## hexagonal CdS
r2SCAN meta-GGA results
hole mass (harmonic mean over directions): 0.423 m_e
experiment: hole mass 0.81 m_e (300 K)

## AlInGaP2As (Pmm2, orthorhombic), 2 + 2 superlattice
MS2 results
hole mass (harmonic mean over directions): 0.249 m_e

## LaScTa2O8 (Cm, monoclinic)
GGA-PBEsol results
remark: doubtful
hole mass (harmonic mean over directions): 4.304 m_e

## rock-salt BaTe (Fm-3m, cubic)
DFT-LDA results
hole mass (harmonic mean over directions): 0.361 m_e

## Ti2Ni2SiGe (R3m), 1 + 1 superlattice
RPBE results
hole mass (harmonic mean over directions): 0.946 m_e

## FeSeS (Pmn21, orthorhombic)
GGA-PBE results
hole mass (harmonic mean over directions): 0.775 m_e

## AlGaAsP (Pmm2, orthorhombic), 2 + 2 superlattice
r2SCAN meta-GGA results
hole mass (harmonic mean over directions): 0.246 m_e

## chalcopyrite MgGeAs2
GGA-PBEsol results
hole mass (harmonic mean over directions): 0.133 m_e